Computed values

Task: estimate the ωB97X-D3(BJ) result for the reactant complex of the gas-phase ligand exchange Ru(acac)2(CO)2 + BH3 → RuH(acac)(CO)2 + BH2OC(CH3)(CHC(CH3)(O)) (singlet; acac: acetylacetonate).
Answer: r_B–O (bond formed during the reaction) 1.64 Å and MBO(B–O) for the bond formed during the reaction 0.47

Task: estimate the ωB97X-D3(BJ) result for the reaction of B(CH3)(OCH3)2 with CH3OH to form B(OCH3)3 and CH4 in the gas phase.
Answer: r_B–O (new bond in product 1) 1.37 Å, first-product Mayer bond order for the newly created B–O bond 1.31, Hirshfeld partial charge on the B atom of the first product 0.30 e, length of the newly formed H–C bond in the second product 1.10 Å and Mayer bond order of the second product's new hydrogen–carbon bond 1.00